* tetragonal CaLa₂Pd₃ (#123): DFT (r2SCAN) Drude plasma frequency 4.69 eV, RMS Fermi velocity 6.07 ×10⁵ m/s, figure of merit ρ0λ 14.4 ×10⁻¹⁶ Ω m², min. plasma freq. 4.55 eV, largest principal plasma frequency 4.76 eV, ρλ product along the best axis 14.0 ×10⁻¹⁶ Ω m²
* tetragonal CoRhPt (#107): DFT (r2SCAN) Drude plasma frequency 6.92 eV, RMS Fermi velocity 6.33 ×10⁵ m/s, figure of merit ρ0λ 7.30 ×10⁻¹⁶ Ω m², min. plasma freq. 5.84 eV, largest principal plasma frequency 7.39 eV, ρλ product along the best axis 6.04 ×10⁻¹⁶ Ω m²
* tetragonal Sr₃YSn₁₂ (#123): DFT (r2SCAN) Drude plasma frequency 4.85 eV, RMS Fermi velocity 7.71 ×10⁵ m/s, figure of merit ρ0λ 17.8 ×10⁻¹⁶ Ω m², min. plasma freq. 4.72 eV, largest principal plasma frequency 4.91 eV, ρλ product along the best axis 17.4 ×10⁻¹⁶ Ω m²
* Sc2NiPd5 (Pbam): DFT (r2SCAN) Drude plasma frequency 4.05 eV, RMS Fermi velocity 4.28 ×10⁵ m/s, figure of merit ρ0λ 15.3 ×10⁻¹⁶ Ω m², min. plasma freq. 3.57 eV, largest principal plasma frequency 4.39 eV, ρλ product along the best axis 12.8 ×10⁻¹⁶ Ω m²
* orthorhombic ErOsB₄ (#55): DFT (r2SCAN) Drude plasma frequency 2.98 eV, RMS Fermi velocity 5.00 ×10⁵ m/s, figure of merit ρ0λ 29.5 ×10⁻¹⁶ Ω m², min. plasma freq. 2.70 eV, largest principal plasma frequency 3.12 eV, ρλ product along the best axis 25.8 ×10⁻¹⁶ Ω m²
* LaRhGa (P4/nmm): DFT (r2SCAN) Drude plasma frequency 3.57 eV, RMS Fermi velocity 3.68 ×10⁵ m/s, figure of merit ρ0λ 15.3 ×10⁻¹⁶ Ω m², min. plasma freq. 3.37 eV, largest principal plasma frequency 3.94 eV, ρλ product along the best axis 12.5 ×10⁻¹⁶ Ω m²
* La2MgRh3Sb4 (P-4m2): DFT (r2SCAN) Drude plasma frequency 3.70 eV, RMS Fermi velocity 5.74 ×10⁵ m/s, figure of merit ρ0λ 21.6 ×10⁻¹⁶ Ω m², min. plasma freq. 2.44 eV, largest principal plasma frequency 4.18 eV, ρλ product along the best axis 17.5 ×10⁻¹⁶ Ω m²
* Ni8As2P (C2/m): DFT (r2SCAN) Drude plasma frequency 3.25 eV, RMS Fermi velocity 3.35 ×10⁵ m/s, figure of merit ρ0λ 16.4 ×10⁻¹⁶ Ω m², min. plasma freq. 2.69 eV, largest principal plasma frequency 3.52 eV, ρλ product along the best axis 13.9 ×10⁻¹⁶ Ω m²